Simulation summary

PBEsol on r²SCAN geometries predicts that palladium diffusing by the vacancy mechanism in Al3Ru2 (I4/mmm) (substitutional on the Ru site, paired with V_Ru) (remark: not checked against measurements; an upper bound; activation energies built on it missed their lab check) has a migration barrier within the (001) plane of 3.32 eV, an upper bound on the 3D migration barrier of 6.73 eV and a maximum saddle-point energy of the dopant-moving jumps, with the lowest dopant–vacancy pair as zero of 2.61 eV.
optB86b-vdW on r²SCAN geometries predicts that Pt migration by the vacancy mechanism in RhAl (Pm-3m) (on Rh's site, paired with a vacancy of Rh) (remark: not checked against measurements; an upper bound; activation energies built on it missed their lab check) has a 3D migration barrier of 3.45 eV and a maximum saddle-point energy of the dopant-moving jumps, with the lowest dopant–vacancy pair as zero of 3.26 eV.
RPBE predicts that diffusion of the N self-interstitial along the (10-11) twin boundary in WC-type TaN (remark: not checked against measurements) has a migration barrier along [1-210] of 2.24 eV, a migration barrier along [10-1-2] of 2.65 eV, a migration barrier along the easiest direction, referenced to bulk of -0.18 eV and a migration barrier in the easiest direction minus the bulk's, plus the segregation energy of -3.75 eV.
HSE06 on r²SCAN geometries predicts that nickel hopping between interstitial positions in Nb4N3 (I4/mmm) (remark: not checked against measurements; a lower path may be missing; a hybrid on so coarse a k-mesh is unreliable in a metal) has a migration barrier within the (001) plane of 3.54 eV.